Computed values

* bcc Fe (space group #229): DFT (r2SCAN) ΔHf 0.00 eV atom⁻¹
* AmK3O4 (space group #13): DFT (r2SCAN) electron DOS effective mass 5.5 m_0, conduction-band effective DOS at 300 K 3.2e+20 cm⁻³, energy difference from the first conduction band to the next with the same spin 0.53 eV, energy of the opposite-spin conduction band minimum above the CBM 2.22 eV, hole mass 6.8 m_0, hole DOS mass mdh 5.5 m_0
* ordered PtGe0.75Si0.25 (space group #6): DFT (r2SCAN) DOS(EF) 0.23 per eV per atom
* Mn3YGe2 (space group #12): DFT (r2SCAN) DOS(EF) 0.68 per eV per atom
* C16H20CoN14 (space group #2): r2SCAN+rVV10 depth of the other spin channel's band edge below the valence band maximum 0.05 eV, opposite-spin CBM relative to the overall CBM 0.40 eV
* RhLaAs (space group #187): DFT (r2SCAN) bulk elastic modulus 109 GPa
* NiZnGeO4 (space group #91): r2SCAN+U minimum Ge–O interatomic distance 1.78 Å, minimum Ni–O interatomic distance 2.06 Å, minimum Zn–O interatomic distance 2.09 Å
* YNiZn3 (space group P21/m): DFT (r2SCAN) 4d orbital population per Y atom (occupied states) 2.6, Y 4d-band center vs. EF (occupied states) -2.09 eV, 3d orbital population per Ni atom (occupied states) 9.0, Ni 3d-band center vs. EF (occupied states) -1.79 eV, 3d orbital population per Zn atom (occupied states) 10, Zn 3d-band center vs. EF (occupied states) -7.32 eV